First-principles data

r2SCAN+rVV10 run on amorphous HfO2, reaction Hf-O + NH3 → Hf-NH2 + H-O of one molecule with one Hf-O bond, at one 2.25 Å bond picked as typical, with the attacked Hf bonded to 6 O, and the leaving O to 3 Hf at angles of 106° and 140° to the bond, with the molecule beside it, before it reacts (remark: a learned potential made the glass; other bonds change too) finished: Hf(attacked)–O(leaving) distance = 2.21 Å, Hf(attacked)–N(molecule) distance = 3.02 Å, distance between the attacking molecule's nitrogen and the transferring hydrogen = 1.04 Å, O···H distance (leaving atom to transferred atom) = 3.38 Å
RPBE//rev-vdW-DF2 run on dipalladium silicide(20-21) surface (P-62m, no. 189), outer planes as cut: Pd/Si/Pd/Pd2Si at depths of 0.0/0.1/0.4/0.5 Å (remark: not checked against measurements) finished: work function = 4.68 eV [expt.: Pd2Si (P-62m): work function = 5.1 eV (approximate mid-value of reported values)]
ωB97M-V//ωB97X-D3(BJ) run on gaseous ScCl3(NHMe2), name: trichloro(dimethylamine)scandium (remark: not checked against measurements) finished: vertical ionization potential = 10.89 eV, adiabatic ionization energy (cation is a weakly bound complex of fragments) = 9.51 eV, adiabatic electron affinity = 0.64 eV, vertical photodetachment energy of the anion = 1.41 eV
r2SCAN-D4//PBE0-D3(BJ) run on gas-phase reaction LaCl2I → LaCl2 + I (remark: not checked against measurements) finished: DH_298 (bond dissociation enthalpy) = 373.6 kJ/mol
HSE06 run on V-phase Sc₂AlSi₂, r2SCAN-relaxed structure finished: G/A (ballistic) across (001) = 0.362 ×10¹⁵ S/m², G/A (ballistic) across (100) = 0.322 ×10¹⁵ S/m², G/A (ballistic) across (110) = 0.300 ×10¹⁵ S/m², G/A (ballistic) across (101) = 0.343 ×10¹⁵ S/m², G/A (ballistic) across (111) = 0.336 ×10¹⁵ S/m²
ωB97M-V//ωB97X-D3(BJ) run on the gas-phase dissociative ionization e⁻ + V(O)H3 → VH3⁺ (rearranged) + O + 2 e⁻ (remark: not checked against measurements; unsure, as CCSD(T) disagrees) finished: 0 K thermochemical threshold energy = 12.67 eV
r²SCAN run on amorphous In-Zn oxide (In:Zn = 1:1), O atom (bonded to 3 In and 1 Zn; 2.97 Å from the defect) at an O vacancy holding one H (charge +1; as H on metal; the missing O was bonded to 3 In and 1 Zn; nearest metals In at 2.0 Å, In at 2.3 Å, In at 2.5 Å, Zn at 2.6 Å and Zn at 2.6 Å) (remark: such values missed their lab check; a learned potential made the glass) finished: C_Q (e²qQ/h) of ¹⁷O = 1.46 MHz, EFG asymmetry parameter η = 0.84
RPBE-D3//r2SCAN+rVV10 run on AlCl₃/a-Si₃N₄ (4.3 F nm⁻², 4.3 NH nm⁻²), undissociated, 0.86 molecules/nm² (remark: not checked against measurements; one small patch, and a learned potential made the glass; the surface is metastable, as it has a lower form) finished: ΔE_ads relative to ½ Al₂Cl₆(g) = -0.99 eV
HSE06 run on sinoite (disilicon dinitride oxide), Cuᵢ center (remark: a lower state may be missing; the carriers may be the host's own; less sure for a partly filled d or f shell; the host's gap may be too narrow; this method missed its lab check) finished: (+/-) CTL above the VBM = 4.79 eV, (+/-) CTL below the CBM = 1.81 eV
r2SCAN on r2SCAN+rVV10 geometries run on amorphous Al2O3, one H2 molecule, at one cell's bottleneck, in a ring of 5 Al and 5 O atoms, centred 1.77 Å from the nearest atom of the undisturbed glass, closest contact H to O 1.76 Å (remark: not checked against measurements; a learned potential made the glass) finished: E_a for permeation (highest transition state on the easiest route through the glass vs. the free gas) = 1.57 eV, diffusion activation energy E_D (maximum along the most favourable pathway through the glass, measured from the most stable site) = 1.51 eV
PBEsol (partly with r2SCAN force constants) + T-matrix run on 4H-carborundum, Nb_C center, 4H structure, niobium relaxes away from the quasi-cubic carbon site, net charge +2, 1 electron unpaired (remark: not checked against measurements; the defect's scattering is probably a little low; a weak resonance can come from the cell's size; leaves out scattering by the defect's spin or reorientation; from a small supercell, whose images affect the defect strongly) finished: frequency of resonant phonon scattering = 4.2 THz
DD-PBE0 + transition-state theory with r2SCAN prefactors run on an O vacancy in amorphous In-Ga-Zn oxide (In:Ga:Zn = 4:1:1), 174-atom sample no. 2 (remark: a learned potential made the glass; not checked against measurements; the highest saddle's energy is only estimated; corrected for the glass's own relaxation) finished: log D (base 10, D in cm²/s) at 100 °C with E_F pinned at the CBM and trapping in the 0 charge state = -21.8, log D (base 10, D in cm²/s) at 200 °C with E_F pinned at the CBM and trapping in the 0 charge state = -17.5, log D (base 10, D in cm²/s) at 300 °C with E_F pinned at the CBM and trapping in the 0 charge state = -14.8, log D (base 10, D in cm²/s) at 400 °C with E_F pinned at the CBM and trapping in the 0 charge state = -12.9